PBEsol run on Au4InSn3 (Pmm2, No. 25), cell parameters taken from Au4AgSn3 finished: lowest optical phonon frequency at Γ (imaginary shown as negative) = 30.70 cm-1
SevenNet-l3i5 (machine-learned potential) run on MoPt2Cu (P4/mmm, No. 123) finished: single-crystal elastic constant C44 = 79.52 GPa, Poisson's ratio νH in the Hill approximation = 0.327, longitudinal wave velocity of the polycrystalline aggregate = 4.331 km s⁻¹, vt (polycrystal) = 2.194 km s⁻¹, ΘD (elastic) = 297.8 K
MACE-MPA-0 (machine-learned potential) run on KRb3In4Pb2Sn2 (I4mm, No. 107) finished: Hill shear modulus = 7.26 GPa, Young's modulus E in the Hill approximation = 18.45 GPa, highest Γ-point phonon frequency of the simulation cell = 110.0 cm-1, ΔH_mix relative to Rb2In2PbSn (P4mm) and K2In2PbSn (P4mm) = 1.637 meV atom⁻¹, Poisson's ratio νH in the Hill approximation = 0.272, longitudinal wave velocity of the polycrystalline aggregate = 2.115 km s⁻¹
PBEsol run on RbNaMgCl4 (I4mm, No. 107) finished: calculated band gap = 4.47 eV